Q: What does r2SCAN give for the (11-20) surface of Pd3Ni4 (R3m) (3.9 Å film)?
A: The surface energy per unit area is 1.94 J/m².

Q: What does AM05 give for a neutral native antimony interstitial (Sb$_{\mathrm{i}}$) in InGa$_{5}$Sb$_{6}$ (R3) (24-atom cell, chemical potentials of the pure elements) (remark: doubtful: it includes the strain energy of another functional's geometry)?
A: The E$_{f}$ is 2.44 eV.